Simulation summary

KSiHS (P21/m) by r2SCAN+rVV10 -> total magnetic moment per atom 0.00 Bohr magnetons per atom
tetragonal SmPaO4 (I41/amd, No. 141) by DFT-r2SCAN (remark: 4f moments left out) -> total magnetic moment per atom 0.00 Bohr magnetons per atom
orthorhombic barium cyanamide (Pnnm, No. 58) by DFT-r2SCAN -> total magnetic moment per atom 0.00 Bohr magnetons per atom
tetragonal CsCaAl4Ge4 (P4/mmm, No. 123) by DFT-PBE -> total magnetic moment per atom 0.00 Bohr magnetons per atom
monoclinic TiNbS4 (C2/m, No. 12) by r2SCAN+rVV10 -> total magnetic moment per atom 0.00 Bohr magnetons per atom
monoclinic KHgSbSe3 (P21/c, No. 14) by r2SCAN+rVV10 -> total magnetic moment per atom 0.00 Bohr magnetons per atom
rhombohedral LaOF (R-3m) by r2SCAN+rVV10 -> total magnetic moment per atom 0.00 Bohr magnetons per atom
tetragonal BaLa2PdO5 (P4/mbm, No. 127) by DFT-r2SCAN -> total magnetic moment per atom 0.00 Bohr magnetons per atom
monoclinic Ag10HgSb (C2, No. 5) by DFT-PBEsol -> total magnetic moment per atom 0.00 Bohr magnetons per atom
CaCu5-type ThIr5 by r2SCAN+rVV10 -> total magnetic moment per atom 0.00 Bohr magnetons per atom
SrPd (Cmcm) by DFT-r2SCAN -> total magnetic moment per atom 0.00 Bohr magnetons per atom
Ca2ZnO2Cl2 (I4/mmm) by r2SCAN+rVV10 -> total magnetic moment per atom 0.00 Bohr magnetons per atom